rev-vdW-DF2 run on rhombohedral PbSnS3 in R3m, under biaxial strain of +0.8% in the (0001) plane (remark: doubtful: the average over energy may be far from the value at the Fermi level itself, and can even change the other way) finished: DOS near EF (about ±0.2 eV) = 0.165 states/eV per atom